Simulation summary

O vacancy near the interface of monoclinic-phase HfO2(001) on an amorphous SiO2 layer, depth 5.9 Å into m-HfO2 measured from interface 1, 3 Hf neighbours by DFT-HSE06 (remark: one site in one model; this method missed its lab check) => isotropic Hf-177 hyperfine coupling constant of the atom with the largest spin density, charge state -1 17.8 MHz